According to r2SCAN on r2SCAN+rVV10 geometries, an N atom (in C2H6N; bonded to 2 C, and to Al of the surface) of reacted ZrCp(NMe2)3 (split into C9H17N2Zr (on Al and N) and C2H6N (on Al)) on bare AlN(10-10) (coverage 0.59 per nm²) (remark: other products may be lower) has a ground-state q_Bader(N) of -1.47 e, a final-state Bader charge of N, including the core-hole charge of -1.29 e and a change in adsorbate Bader electron population from the ground state to the core-hole state (overestimates electron transfer) of 0.16.
According to r²SCAN, a F_i-Li_Ga pair in hexagonal gallium mononitride (charge -1, atom: N with 1 F at 1.49 Å and 3 Ga at 1.95 to 1.99 Å, 1.5 Å from the defect) has a N Bader charge q (ground state) of -0.83 e and a Bader charge difference Δq of N (defective minus pristine crystal) of 0.78 e.